Calculated properties

[vdW-DF-cx] VMoC2(10-10) surface (R-3m), 3.5-Å-thick slab: density of states within about 0.2 eV of the Fermi energy = 0.746 states/eV per atom
[PBEsol] CoMn(10-10) surface (R-3m), 3.5-Å-thick slab (remark: doubtful): density of states within about 0.2 eV of the Fermi energy = 2.038 states/eV per atom
[r²SCAN] AuCuSn2, (10-10) thin film, ~7 Å thick, outermost Sn replaced by Sb: density of states within about 0.2 eV of the Fermi energy = 0.338 states/eV per atom
[PBEsol] Pt2SSe2Te (Cm): density of states within about 0.2 eV of the Fermi energy = 0.264 states/eV per atom
[r²SCAN] antifluorite Be2B (Fm-3m), (110) surface, 9.7 Å film: density of states within about 0.2 eV of the Fermi energy = 0.236 states/eV per atom
[PBE+D4] β-SrSi2(110) surface (I4_1/amd), 4.7-Å-thick slab: density of states within about 0.2 eV of the Fermi energy = 0.356 states/eV per atom
[r²SCAN] NiCu2(100) surface (Immm), 6.2-Å-thick slab (remark: doubtful): density of states within about 0.2 eV of the Fermi energy = 0.600 states/eV per atom
[PBEsol] CoPd(10-10) surface (R-3m), 5.3-Å-thick slab: density of states within about 0.2 eV of the Fermi energy = 1.191 states/eV per atom, spin polarization near E_F = -73.12 %, maximum site-projected spin moment = 1.965 Bohr magnetons